DFT results

formula	space group	theory	result
Sc2RuIr	Fm-3m	DFT (LDA)	elastic stiffness coefficient c44 74.00 GPa; Poisson's ratio (Hill) 0.307; polycrystalline longitudinal elastic wave velocity vl 5.351 km s⁻¹; transverse acoustic velocity vT in polycrystalline form 2.825 km s⁻¹; θD from the mean sound velocity 376.9 K
VRuCo₂	P4/mmm, no. 123	DFT-r2SCAN	atomic volume 11.5 A^3/atom